formula; symmetry; case; theory; remark; result
L12 TiPt3; Pm-3m; Ag substituting for Ti, 1 in 8; PBEsol; doubtful; DOS within ~0.4 eV of E_F 0.457 states/eV per atom
intermetallic YNi₃; No. 12; Lu replacing Y (16-fold site), sublattice concentration 1/9; HSE06; -; "DOS within ~0.4 eV of E_F 0.307 states/eV per atom; degree of spin polarisation around E_F 17.18 %; total magnetic moment per cell 11.8 μ_B; largest local spin magnetic moment μ_spin 0.759 μ_B"
Ge5Se6; C2/m; S substituting for Se (site 1 of 2), 16.7% S; r2SCAN; doubtful: it relaxed to a cell whose proportions differ from the given one's by over 8%; DOS within ~0.4 eV of E_F 0.309 states/eV per atom
intermetallic Sc₄Pt₂PdAg; No. 166; -; WC; -; DOS within ~0.4 eV of E_F 0.723 states/eV per atom